The reaction HfCl4 → HfCl3* + Cl* at a full inhibitor layer of bis(dimethylamino)dimethylsilane (bound by SiMe2(NMe2)2 → SiC6H17N2* + ½ H2; 1.9 per nm²) on clean ruthenium (0001) surface (supercell area of 1.57 nm²) was studied in r2SCAN+rVV10 (remark: an unconfirmed saddle; the inhibitors move aside, over an unknown barrier), where its Bader partial charge on the reacting Hf atom in the transition-state structure equals 1.99 e and its Bader partial charge on the reacting Cl atom in the transition-state structure equals -0.54 e.